{"compound": "Fe₅B₃", "space_group": "#140", "system": "double counting: fixed, bands: r2scan, kelvin: 600", "method": "r²SCAN+DMFT at 600 K with a fixed double counting", "magnetic-ion share of the DMFT DOS at the gap edge where that share is smaller (0 if gapless or if a wide band sets the gap) [%]": 0.00}
{"compound": "Cu₂VO₅", "space_group": "#2", "method": "DFT (r2SCAN)", "crystal density [g/cm3]": 4.93, "formation energy ΔE_cp relative to the most competing phases [meV per atom]": 39, "energy of cohesion [eV per atom]": 4.79, "DOS at the Fermi level [per eV per atom]": 0.25}